First-principles data

- GeBiSbTe4 in R3m, +2% biaxial strain in the (0001) plane, other dimensions held: PBEsol (remark: doubtful) density of states within about 0.2 eV of the Fermi energy 0.194 states/eV per atom
- CuAu-ordered In0.5Ga0.5P in P-4m2, (001) biaxial strain, ε∥ = +2%, ε⊥ = 0: HSE06@PBE computed energy band gap 1.2 eV [lab value: unstrained In0.5Ga0.5P (alloy, F-43m): band gap 1.9 eV (298 K, direct, random alloy (disordered Ga/In))]
- Sn3AlN (tin aluminum nitride) in Pm-3m: PBE computed energy band gap 0.0 eV
- La2NClI2 in P-4m2: HSE06 computed energy band gap 1.8 eV